Task: estimate the r2SCAN + transition-state theory with r2SCAN vibrations result for orthorhombic Ru2Si in Pnma (Ru-rich by 0.2 at.%) (remark: this method missed its lab check on diffusion in compounds; a lower path may exist).
Answer: local Arrhenius slope at 300 °C, as an activation energy, of the net-transport (not tracer) diffusivity of Ru in the b direction 3.35 eV, base-10 logarithm of the net-transport diffusion coefficient of ruthenium along [010], as distinct from its tracer value, in cm²/s at 100 °C -45.0, base-10 logarithm of the net-transport diffusion coefficient of ruthenium along [010], as distinct from its tracer value, in cm²/s at 300 °C -29.2, base-10 logarithm of the net-transport diffusion coefficient of ruthenium along [010], as distinct from its tracer value, in cm²/s at 400 °C -24.8, Arrhenius prefactor for net Ru transport diffusivity (not tracer diffusivity) along b 2 cm²/s and activation volume for net-transport (non-tracer) diffusion of Ru along the b axis 0.91 atomic volumes

Task: estimate the r2SCAN+rVV10 result for polar orthorhombic (Pca21) ZrO2 with Zn on 3.12% of the cation sites and compensating vacancies on 1.56% of the O sites ((111) film at +2% biaxial strain, one quasi-random Zr31ZnO63 cell, single domain, axis 1 the long one and 3 along the polarization as counted from fluorite) (remark: not checked against measurements).
Answer: elastic constant C11 269 GPa, elastic constant C22 355 GPa, elastic constant C33 363 GPa, elastic constant C23 113 GPa, elastic constant C13 75 GPa and elastic constant C12 96 GPa

Task: estimate the r2SCAN+rVV10//rev-vdW-DF2 result for CH2CHCH adsorbed on Si-terminated PtSi(011) (axes b < a < c) (remark: the same calculation in rev-vdW-DF2 missed its lab check).
Answer: ΔE_form (ref. CH4(g) and H2(g)) 2.07 eV

Q: What does transition-state theory on r2SCAN+rVV10 give for the reaction PH3(g) → PH2* + H* (dissociative adsorption) at the two atoms of one dimer (bare Si and bare Si) on clean Si(001)-2×1, with one Ge atom in the nearest like top site that isn't bonded to the site (2.36 nm² cell) (remark: this method missed its lab check on barriers)?
A: The log10 of the gas-surface reaction rate in s⁻¹ per free site at a reactant gas pressure of 1 Torr and 1000 °C is 4.5.

Task: estimate the HSE06 on r2SCAN geometries result for 3C-SiC (F-43m) with N on 3.7% of the Si sites (1.8×10²¹ cm⁻³) (periodic array of neutral dopants, at the undoped r2SCAN lattice, site symmetry 3m, no spin-orbit coupling) (remark: not checked against measurements).
Answer: dopant-induced energy shift of the lowest level arising from conduction-band-edge splitting in the majority-spin channel -1.140 eV, spectral weight of the lowest sublevel of the split conduction band edge (majority spin) 8 %, doping-induced shift of the second-lowest sublevel of the split conduction band edge (majority spin) 0.198 eV and spectral weight of the second-lowest level into which the conduction band edge splits (majority spin) 88 %

Q: What does transition-state theory on optB88-vdW//r2SCAN+rVV10 give for the reaction [C4H10O2Si]H* + Ru(EtCp)2 → [C4H10O2Si]Ru(EtCp)* + EtCpH (Ru(EtCp)2 = bis(ethylcyclopentadienyl)ruthenium) at a full inhibitor layer of butyltrihydroxysilane (bound by Si(nBu)(OH)3 + H* → SiC4H11O2* + H2O; 2.8 per nm²) on a-SiO2 slab with 4.1 surface OH per nm² (supercell area 1.45 nm², p_gas = 10 Pa) (remark: not checked against measurements; one patch of a glass that a learned potential made; the slab has a lower form; with estimated vibrations)?
A: The Arrhenius Ea of the reaction from the adsorbed state at 250 °C is 1.86 eV, the log10(k/s⁻¹) from the adsorbed state at 250 °C is -6.9, the log10 of the reverse rate constant in s⁻¹ at 250 °C is 4.8, the Arrhenius activation energy for desorption of the gaseous product at 250 °C is 1.62 eV, the log10 k in s⁻¹ for the product desorption step at 250 °C is 2.2 and the log10 of the reactive sticking probability at 250 °C is -17.1.

Task: estimate the r2SCAN+rVV10 result for the hexagonal BN(10-10) surface in P63/mmc (layered hexagonal structure, 17.3 Å slab, relaxed in the 1×1 cell, cut between atomic planes 1.44 Å apart, with B and N outermost on both sides, for the B atom 0.17 Å below the outermost atom).
Answer: z − z_bulk (z along the outward surface normal) -0.46 Å, in-plane displacement from the bulk position 0.92 Å, Bader charge 2.27 e and closest B-N contact 1.452 Å

Q: What does r2SCAN+rVV10 give for one N2 molecule in organosilicate glass (SiCOH) with one methyl group to three Si (modelled as Si30C10O55H30) (remark: not checked against measurements; the glass is a bond-switching model; in some cells a structure isn't fully relaxed)?
A: The E(host + gas) − E(host) − E(free gas) at the most stable site (median of 5 cells) is -0.23 eV and the energy of solution from the free gas into the most stable site, zero-point energy included (negative if bound, median of 5 simulation cells) is -0.21 eV.

Q: What does HSE06 on r2SCAN geometries give for an O atom (bonded to 1 In, 1 Ga and 1 Zn; 2.81 Å from the defect) at an O vacancy holding one H (charge -1; as H on metal; the missing O was bonded to 2 Ga and 1 Zn; nearest metals Ga at 1.8 Å, Zn at 1.9 Å, Ga at 2.7 Å, Ga at 3.1 Å and Ga at 3.4 Å) in non-crystalline In–Ga–Zn oxide with [In]:[Ga]:[Zn] = 1:1:4 (remark: such values missed their lab check; a learned potential made the glass; it may ionize in a larger cell; metals trap two of the electrons, and in HSE06 such forms are almost never as stable as charge +1)?
A: The ¹⁷O quadrupolar coupling constant C_Q is -3.20 MHz.

Q: What does harmonic transition-state theory on r2SCAN+rVV10//rev-vdW-DF2 give for CH2C(a) → CH2(a) + C(a) on the iridium (211) surface (remark: the same calculation in rev-vdW-DF2 missed its lab check on barriers)?
A: The 200 °C forward rate constant, log10(k/s⁻¹) is -3.5, the 300 °C forward rate constant, log10(k/s⁻¹) is -0.5, the 400 °C forward rate constant, log10(k/s⁻¹) is 1.5 and the log10(k_rev/s⁻¹) at 300 °C, per site at unit coverages is -2.1.

Q: What does HSE06 give for V_O defect in amorphous In-Ga oxide, In/Ga = 3/1 (realization no. 2 of the 180-atom cell) (remark: a learned potential made the glass; not checked against measurements)?
A: The migration energy for long-range transport measured from the global-minimum site, charge state +2 is 1.75 eV.

Task: estimate the r2SCAN with semicore states result for a Ga atom (bonded to 4 O at 1.81 to 1.89 Å) in low-density a-InGaZnO4 model with ρ = 5.53 g·cm⁻³ (no defects, quench #7) (remark: such values missed their lab check; a learned potential made the glass).
Answer: quadrupole interaction constant C_Q of the ⁷¹Ga nucleus -15.3 MHz